[GGA-PBE] ditantalum silicide (space group I4/mcm), (100) plane strained biaxially by +3%, remaining dimensions unchanged: density of states N(E) averaged over approximately EF ± 0.2 eV = 0.565 states/eV per atom
[DFT-LDA] titanium carbide (space group P3m1): density of states N(E) averaged over approximately EF ± 0.2 eV = 0.519 states/eV per atom
[PW91] ZnSnS2 (space group Pmm2): density of states N(E) averaged over approximately EF ± 0.2 eV = 0.177 states/eV per atom, avg. Fermi velocity vF = 5.850 10⁵ m/s
[GGA-PBEsol] Zr2TiPdSi4 (space group Pm), biaxial ε∥ = +2.4%, (010) plane: density of states N(E) averaged over approximately EF ± 0.2 eV = 0.627 states/eV per atom, E_strained − E_unstrained = 9.998 meV atom⁻¹, half-trace of the in-plane stress tensor (compression negative) = 4.197 GPa
[rVV10] WSn2S6 (space group P-3m1): density of states N(E) averaged over approximately EF ± 0.2 eV = 0.210 states/eV per atom
[SCAN] RuSn2 (space group I4/mcm), at 20 GPa: density of states N(E) averaged over approximately EF ± 0.2 eV = 0.521 states/eV per atom
[DFT-LDA] VPtSe2Te2 (space group P2/m): density of states N(E) averaged over approximately EF ± 0.2 eV = 0.520 states/eV per atom, spin polarization near the Fermi level = 41.16 %, max. atomic spin moment ms = 1.197 μB
[GGA-PBEsol] Pd6Ge2Si (space group P-62m), biaxial ε∥ = +3.6%, (0001) plane: density of states N(E) averaged over approximately EF ± 0.2 eV = 0.266 states/eV per atom
[GGA-PBEsol] AuGaSSe (space group R3m): density of states N(E) averaged over approximately EF ± 0.2 eV = 0.419 states/eV per atom, avg. Fermi velocity vF = 6.192 10⁵ m/s
[GGA-PBE] IrNi3Si4 (space group Pm), biaxial ε∥ = -2%, (100) plane: density of states N(E) averaged over approximately EF ± 0.2 eV = 0.282 states/eV per atom, half-trace of the in-plane stress tensor (compression negative) = -5.096 GPa
[optB88-vdW] ZrMoS4 (space group P2/m): density of states N(E) averaged over approximately EF ± 0.2 eV = 0.706 states/eV per atom, max. atomic spin moment ms = 0.000 μB
[SCAN] tin (space group R-3): density of states N(E) averaged over approximately EF ± 0.2 eV = 0.225 states/eV per atom
[DFT-LDA] Ba2TiNbO6 (space group P4/mmm): density of states N(E) averaged over approximately EF ± 0.2 eV = 0.194 states/eV per atom
[DFT-LDA] Hf3ZrC3N (space group Pmmm): density of states N(E) averaged over approximately EF ± 0.2 eV = 0.186 states/eV per atom
[r²SCAN] rocksalt zirconium nitride (space group Fm-3m), +1.5% axial strain in the [001] direction: density of states N(E) averaged over approximately EF ± 0.2 eV = 0.322 states/eV per atom, avg. Fermi velocity vF = 10.42 10⁵ m/s
[AM05] PbBiInTe4 (space group I-4m2) (remark: doubtful): density of states N(E) averaged over approximately EF ± 0.2 eV = 0.300 states/eV per atom
[GGA-PBE] WGa2B2 (space group Imm2) (remark: doubtful): density of states N(E) averaged over approximately EF ± 0.2 eV = 0.073 states/eV per atom
[PW91] AgGaSSe, 2D slab, lattice parameters set to InGaSSe values: density of states N(E) averaged over approximately EF ± 0.2 eV = 0.591 states/eV per atom
[GGA-PBE] NaTiNBr (space group R3m), biaxial ε∥ = +2%, (11-20) plane: density of states N(E) averaged over approximately EF ± 0.2 eV = 0.323 states/eV per atom, avg. Fermi velocity vF = 1.823 10⁵ m/s, spin polarization near the Fermi level = 60.37 %, max. atomic spin moment ms = 1.036 μB
[GGA-PBE] LiIr (space group P-6m2), [0001], [11-20] shear strain component = +4.5%: density of states N(E) averaged over approximately EF ± 0.2 eV = 0.668 states/eV per atom, E_strained − E_unstrained = 2.182 meV atom⁻¹, shear stress τ = 1.132 GPa
[r²SCAN] cupric oxide (space group P4_2/mmc), -2% axial strain in the [110] direction: density of states N(E) averaged over approximately EF ± 0.2 eV = 0.556 states/eV per atom, avg. Fermi velocity vF = 2.944 10⁵ m/s, E_strained − E_unstrained = 0.264 meV atom⁻¹, uniaxial stress (tension positive) = -0.372 GPa
[rev-vdW-DF2] L10 AuCu (space group P4/mmm): density of states N(E) averaged over approximately EF ± 0.2 eV = 0.286 states/eV per atom
[revPBE] La2RuAlO6 (space group P4/mmm): density of states N(E) averaged over approximately EF ± 0.2 eV = 0.292 states/eV per atom, spin polarization near the Fermi level = -25.02 %
[AM05] Ni3Sn4 (space group C2/m), +1.6% biaxial strain in the (010) plane, other dimensions held: density of states N(E) averaged over approximately EF ± 0.2 eV = 0.416 states/eV per atom